Ru(0001)-(2×2)-O (0.25 ML, hcp sites), reaction Ru(dmbd)(CO)3 → Ru(dmbd)(CO)2* + CO* (Ru(dmbd)(CO)3 = tricarbonyl(2,3-dimethylbutadiene)ruthenium), 1.01 nm² of surface per supercell
functional: r²SCAN+rVV10
Ru–C separation at the saddle point for the bond that breaks: 2.11 Å
TS imaginary frequency (lower bound): 149 1/cm
ZPE correction to E$_{TS}$ (reference: separated reactants): -0.02 eV

tetragonal (P42/nmc) Hf0.5Zr0.5O2 with Gd on 6.25% of the cation sites and compensating vacancies on 1.56% of the O sites, clamped to the polar phase's (001) plane at +3% biaxial strain, in its own lowest orientation, one quasi-random Hf15Zr15Gd2O63 cell
functional: r²SCAN+rVV10
remark: the tetragonal cell is distorted, and is tetragonal only on average
average volume per cation: 35.42 Å^3
mean biaxial stress (tension positive): 9.5 GPa